Task: estimate the r2SCAN+D3(BJ) result for a neutral Se vacancy (site 3 of 4) in W3VS4Se4 (P3m1) (36-atom cell).
Answer: average displacement of first-nearest-neighbor atoms away from the defect site -0.091 angstrom and maximum host-atom displacement 0.101 angstrom

Q: What does r2SCAN+D3(BJ) give for a neutral vacant S site (next to 1 Sn and 2 Ta) in TaSn2S4Se2 (C2/m, #12) (27-atom supercell)?
A: The average displacement of first-nearest-neighbor atoms away from the defect site is 0.324 angstrom and the maximum host-atom displacement is 0.581 angstrom.

Task: estimate the DFT (r2SCAN) result for a neutral Pt antisite on the Y site in intermetallic Mg3Y3PtPd2 (P31m, #157) (54-atom supercell).
Answer: average displacement of first-nearest-neighbor atoms away from the defect site -0.127 angstrom and maximum host-atom displacement 0.429 angstrom

Task: estimate the DFT (r2SCAN) result for a neutral Sn vacancy in BaAu2SnSb (I-4m2) (25-atom cell).
Answer: average displacement of first-nearest-neighbor atoms away from the defect site 0.161 angstrom and maximum host-atom displacement 0.172 angstrom

Task: estimate the DFT (r2SCAN) result for a neutral Pd vacancy (5-fold site) in La2Pd3InSn4 (P-4m2) (30-atom cell).
Answer: average displacement of first-nearest-neighbor atoms away from the defect site -0.343 angstrom and maximum host-atom displacement 1.347 angstrom

Task: estimate the DFT (r2SCAN) result for a neutral vacant Mg site (11-fold site) in intermetallic SrMg6Zn4 (P-6m2, #187) (33-atom supercell).
Answer: average displacement of first-nearest-neighbor atoms away from the defect site -0.040 angstrom and maximum host-atom displacement 0.337 angstrom

Task: estimate the DFT (r2SCAN) result for a neutral vacant Sc site in intermetallic MgSc2Hf (P4/mmm, #123) (48-atom supercell).
Answer: average displacement of first-nearest-neighbor atoms away from the defect site -0.003 angstrom and maximum host-atom displacement 0.093 angstrom

Task: estimate the DFT (r2SCAN) result for a neutral Cu antisite on the Au site (10-fold site) in intermetallic CaAu10Cu2 (P-1, #2) (26-atom supercell).
Answer: average displacement of first-nearest-neighbor atoms away from the defect site -0.064 angstrom and maximum host-atom displacement 0.108 angstrom

Q: What does DFT (r2SCAN) give for a neutral Sn-on-Ru antisite in Ti3Ru2Sn3 (P-62m) (24-atom cell)?
A: The average displacement of first-nearest-neighbor atoms away from the defect site is 0.107 angstrom and the maximum host-atom displacement is 0.141 angstrom.

Q: What does DFT (r2SCAN) give for a neutral vacant Te site in barium monotelluride (Pm-3m, #221) (32-atom supercell)?
A: The average displacement of first-nearest-neighbor atoms away from the defect site is 0.176 angstrom and the maximum host-atom displacement is 0.259 angstrom.

Task: estimate the DFT (r2SCAN) result for a neutral Bi antisite on the Ni site (12-fold site) in intermetallic Ni5GaBi (P4/mmm, #123) (28-atom supercell).
Answer: average displacement of first-nearest-neighbor atoms away from the defect site 0.114 angstrom and maximum host-atom displacement 0.193 angstrom

Task: estimate the DFT (r2SCAN) result for a neutral Pt antisite on the Ag site (site 1 of 2) in intermetallic Pt3Ag4 (R3, #146) (28-atom supercell).
Answer: average displacement of first-nearest-neighbor atoms away from the defect site -0.012 angstrom and maximum host-atom displacement 0.041 angstrom

Q: What does DFT-PBEsol give for a neutral vacant Br site in Ag2HgBr2I2 (P2, #3) (28-atom supercell) (remark: doubtful: a reported test of magnetic order or of stability may not show what is said of it)?
A: The average displacement of first-nearest-neighbor atoms away from the defect site is 2.108 angstrom and the maximum host-atom displacement is 2.322 angstrom.

Q: What does DFT (r2SCAN) give for a neutral vacant La site in lanthanum aluminum oxide (La6Al2O) (Fm-3m, #225) (36-atom supercell)?
A: The average displacement of first-nearest-neighbor atoms away from the defect site is 0.075 angstrom and the maximum host-atom displacement is 0.352 angstrom.

Q: What does DFT (r2SCAN) give for a neutral V vacancy (site 2 of 4) in V8GaC4 (P-1) (26-atom cell)?
A: The average displacement of first-nearest-neighbor atoms away from the defect site is 0.024 angstrom and the maximum host-atom displacement is 0.104 angstrom.

Q: What does DFT (r2SCAN) give for a neutral vacant Ge site (site 3 of 10) in tin germanide (SnGe5) (P3m1, #156) (48-atom supercell) (remark: doubtful: a label or description may not fit the structure that was computed)?
A: The average displacement of first-nearest-neighbor atoms away from the defect site is -0.614 angstrom.

Task: estimate the DFT (r2SCAN) result for a neutral vacant Ti site in titanium tantalum germanide (Ti2Ta3Ge3) (P63/mcm, #193) (32-atom supercell).
Answer: average displacement of first-nearest-neighbor atoms away from the defect site -0.074 angstrom and maximum host-atom displacement 0.089 angstrom

Q: What does DFT (r2SCAN) give for a neutral P-on-Ga antisite (site 3 of 7) in Ga7AlP7As (Cm) (32-atom cell)?
A: The average displacement of first-nearest-neighbor atoms away from the defect site is -0.020 angstrom and the maximum host-atom displacement is 0.123 angstrom.

Q: What does rev-vdW-DF2 give for a neutral vacant Pt site in tin platinum sulfide (SnPtS4) (P3m1, #156) (24-atom supercell)?
A: The average displacement of first-nearest-neighbor atoms away from the defect site is -0.133 angstrom and the maximum host-atom displacement is 0.840 angstrom.

Q: What does DFT (r2SCAN) give for a neutral Y antisite on the Sc site in intermetallic YScCu (P4/nmm, #129) (24-atom supercell)?
A: The average displacement of first-nearest-neighbor atoms away from the defect site is 0.082 angstrom and the maximum host-atom displacement is 0.084 angstrom.

Q: What does DFT (r2SCAN) give for a neutral Pd vacancy (next to 12 Pd) in Pd5Si (Cmcm) (36-atom cell)?
A: The average displacement of first-nearest-neighbor atoms away from the defect site is -0.030 angstrom and the maximum host-atom displacement is 0.144 angstrom.

Q: What does DFT (r2SCAN) give for a neutral Sn antisite on the Ga site (4-fold site) in intermetallic Ca2Au4Ga3Sn (P-4m2, #115) (30-atom supercell)?
A: The average displacement of first-nearest-neighbor atoms away from the defect site is 0.177 angstrom and the maximum host-atom displacement is 0.199 angstrom.

Task: estimate the DFT (r2SCAN) result for a neutral vacant Zn site (site 2 of 6) in Zn8SeTe7 (Cm, #8) (32-atom supercell).
Answer: average displacement of first-nearest-neighbor atoms away from the defect site -0.114 angstrom and maximum host-atom displacement 0.207 angstrom

Task: estimate the DFT (r2SCAN) result for a neutral Zn antisite on the Bi site in intermetallic ZnGaBi (F-43m, #216) (24-atom supercell).
Answer: average displacement of first-nearest-neighbor atoms away from the defect site -0.275 angstrom and maximum host-atom displacement 0.275 angstrom

Q: What does DFT (r2SCAN) give for a neutral vacant Al site in scandium aluminum germanide (ScAlGe) (P4/nmm, #129) (24-atom supercell)?
A: The average displacement of first-nearest-neighbor atoms away from the defect site is -0.060 angstrom and the maximum host-atom displacement is 0.131 angstrom.

Q: What does DFT (r2SCAN) give for a neutral vacant Cu site (site 1 of 2) in intermetallic PtCu6Zn (P4/mmm, #123) (32-atom supercell)?
A: The average displacement of first-nearest-neighbor atoms away from the defect site is -0.025 angstrom and the maximum host-atom displacement is 0.061 angstrom.

Task: estimate the DFT (r2SCAN) result for a neutral Ga vacancy (site 1 of 3) in Ga3AlAs2Sb2 (P1) (32-atom cell).
Answer: average displacement of first-nearest-neighbor atoms away from the defect site -0.157 angstrom and maximum host-atom displacement 0.380 angstrom

Q: What does DFT-PBEsol give for a neutral vacant Sn site in tin silicide (SnSi6) (C2/m, #12) (42-atom supercell)?
A: The average displacement of first-nearest-neighbor atoms away from the defect site is -0.648 angstrom and the maximum host-atom displacement is 0.764 angstrom.

Task: estimate the DFT-PBEsol result for a neutral vacant Sn site (site 2 of 3) in tin germanide (SnGe) (P21, #4) (24-atom supercell).
Answer: average displacement of first-nearest-neighbor atoms away from the defect site -0.131 angstrom and maximum host-atom displacement 0.734 angstrom

Task: estimate the DFT (r2SCAN) result for a neutral Se vacancy (3-fold site) in LaRh6Se8 (R-3) (30-atom cell).
Answer: average displacement of first-nearest-neighbor atoms away from the defect site -0.077 angstrom and maximum host-atom displacement 0.154 angstrom

Q: What does DFT (r2SCAN) give for a neutral vacant Cu site (site 4 of 7) in intermetallic Pd2Cu13 (P-1, #2) (30-atom supercell)?
A: The average displacement of first-nearest-neighbor atoms away from the defect site is -0.019 angstrom and the maximum host-atom displacement is 0.063 angstrom.

Q: What does DFT (r2SCAN) give for a neutral vacant K site (site 3 of 3) in intermetallic K3NaZn2Sn2 (Pm, #6) (32-atom supercell)?
A: The average displacement of first-nearest-neighbor atoms away from the defect site is -0.094 angstrom and the maximum host-atom displacement is 0.777 angstrom.